DFT results

CaAgTeF (space group P4/nmm) by HSE06 -> computed band-gap energy 2.18 eV
InAl₄P₂As₃ (space group No. 44), Sn(Al) (site 1 of 4), substituted fraction x = 1/12 by AM05 -> computed widest DOS gap near the Fermi level E_F 1.034 eV, computed gap between the highest occupied and lowest unoccupied levels 0.000 eV